DFT results

additional N atom in a-W36Si14N50, in one cell, at the highest saddle of the easiest endless path, with nearby atoms W 1.86, W 1.99, W 2.10, W 2.23 Å away by DFT-r2SCAN (remark: a learned potential made the glass) => q_Bader(N) -1.42 e, approximate partial atomic volume of nitrogen 15.2 Å^3, displacement of the most displaced host atom (W) 0.48 angstrom
N2H4* → 2 NH2* on CH2CHCHCH2-precovered Mo(110) (1.8 CH2CHCHCH2/nm²), slab cell with a surface area of 1.12 nm² by harmonic transition-state theory on r²SCAN+rVV10//rev-vdW-DF2 (remark: the same calculation in rev-vdW-DF2 missed its lab check on clean surfaces' barriers; the layer has a lower arrangement that the search missed; any barrier to entering the layer is left out) => log10 of the unblocked reaction probability per gas-surface encounter at 300 °C (no blocking by the layer) 0.0
cubic ZnS, tungsten dopant on a zinc site by DFT-r2SCAN => distance between W and its nearest neighbor S in the +2 charge state 2.31 angstrom, displacement of W from the lattice site in charge state +2 0.04 angstrom, distance between W and its nearest neighbor S in the 0 charge state 2.34 angstrom, displacement of W from the lattice site in charge state 0 0.01 angstrom
wurtzite GaN [No. 186], lithium–sulfur complex (Li_Ga–S_N), charge state +1, S = 1, approximately Cs symmetry by DD-PBE0 on HSE06 geometries => spin population summed over all Ga atoms -0.01 electrons, spin population summed over all Li atoms 0.06 electrons, spin population summed over all N atoms 1.87 electrons, spin population summed over all S atoms 0.08 electrons
shorted FeCAP made of (001)-oriented Pca21 Hf0.5Zr0.5O2 and Mo(110) electrodes, 8 cation planes thick, ordered alloy, bcc Mo strained to fit the film, abrupt single-domain model, polarization counted from cubic fluorite, with Mg in place of all the outermost cations and 1 O removed for each outermost cation at its top interface, polarized away from the top interface, at the interface that the polarization points toward by r²SCAN+rVV10 (remark: not checked against measurements; the film became distorted at an interface; the film reconstructed here) => d_int (last cation plane of the film to first plane of the electrode) 2.60 angstrom, buckling of the first electrode layer 0.32 angstrom, areal Bader charge density of the nearer half of the electrode 0.62 e/nm², avg. Bader charge, outermost film O -1.26 e, max. height of film O above the film's terminating cation layer 1.08 angstrom
amorphous HfO2 film with TiN(001) top and bottom electrodes, added O atom (bonded to 6 Ti at 2.17 to 2.21 Å; 4.2 Å into the electrode from the electrode's outer plane) at O on N's site (4.2 Å into the electrode from the electrode's outer plane) in a stack by r²SCAN ΔSCF (remark: atoms' shifts narrowly missed their lab check; one small model of the interface; the stack has a lower, rebuilt form; the shift's zero is unsure by a few tenths of an eV; includes this model's interface dipole) => shift in the oxygen 1s core-electron binding energy from its mean between 3 and 5.5 Å from the metal in defect-free amorphous HfO2 0.02 eV
amorphous oxide of In and Ga in the atomic ratio 1:5, Ga atom (bonded to 5 O at 1.91 to 2.05 Å), defect-free, melt-quenched sample 3 by DFT-r2SCAN (remark: such values missed their lab check; a learned potential made the glass) => ⁷¹Ga quadrupolar coupling constant C_Q 21.8 MHz, EFG tensor asymmetry 0.22
Cu [No. 225], (111) cleavage through a layer of substitutional S on Cu sites, sulfur sheet concentration 18.09/nm², equivalent to 1 in each primitive planar cell, neutral supercell, split at an interlayer distance of 2.06 Å by DFT-r2SCAN => decohesion energy without relaxation at a separation of 2.2 Å beyond the equilibrium interplanar spacing 1.110 J/m², energy per unit area to pull the two halves far apart without relaxation 1.199 J/m²
a free-standing (001) film of 6 cation layers cut from monoclinic (P21/c) ZrO2, 2×1 cell, bare, doped with 2 Gd for Zr and 1 O vacancy per 54 Å² cell, dopants in the second cation layer by r²SCAN+rVV10 (remark: not checked against measurements; includes a lasting rearrangement of the host) => mean effective co-ordination number of gadolinium 6.0, mean Gd bond distance 2.312 angstrom, avg. Gd partial charge (Bader) 2.14 e, Gd–Gd nearest-neighbour separation 4.82 angstrom, smallest separation between gadolinium and a vacant oxygen site 2.07 angstrom, average change in host bond vectors far from the dopant sites 0.02 angstrom
gas-phase reaction TaF5(PH3) → TaF5 + PH3 by a collision-limit estimate on ωB97M-V//PBE0-D3(BJ) (remark: not checked against measurements) => log10 k_∞ (s⁻¹), upper bound, 200 °C 10.8, log10 k_∞ (s⁻¹), upper bound, 300 °C 11.9, log10 k_∞ (s⁻¹), upper bound, 400 °C 12.6
rearranged bare-surface C54-TiSi2(001) with 0.6 N atoms per nm² adsorbed, removal of one surface atom as Ti(g), 1.57 nm² slab cell by rev-vdW-DF2//r²SCAN+rVV10 (remark: not checked against measurements; a rebuilt layer, which a real surface needn't reach; an upper bound) => removal energy of the most easily removed site found, with surface species providing any ligands 7.09 eV
β-Si3N4(0001) functionalized with OH at 6.0/nm² and NH at 6.0/nm², band of the symmetric C-H stretch of CH3 bonded to N (6 modes per cell) at the reacting site after the step O-H* + Hf(NMe2)4 → O-Hf(NMe2)3* + HNMe2, 1.5 nm² per periodic cell by rev-vdW-DF2 (remark: not checked against measurements; the product may have lower forms) => IR intensity per cell from the dynamic dipole normal to the surface 76 km/mol